Computed values

With HSE06-D3(BJ)//r2SCAN+rVV10 with a ωB97M-V cluster correction, we obtain for the etch step (*N)GeF3 + HF(g) → *NH + GeF4(g) (HF breaking the last Ge-N back bond; once the site has reacted with 2 HF; Ge in place of the reacting Si atom; the site also has a dative bond to *NH; the site also has a dative bond to *NH2) on β-Si3N4(0001) with 6.0 NH2 and 6.0 NH per nm² (1.50 nm² cell) (remark: r2SCAN+rVV10 missed its lab check on barriers; a higher saddle may lie on the way; other bonds change too; the reference surface relaxed to a lower form) an intrinsic activation barrier (referenced to the adsorbed reactants) of 1.61 eV and a TS energy relative to isolated reactants of 1.03 eV.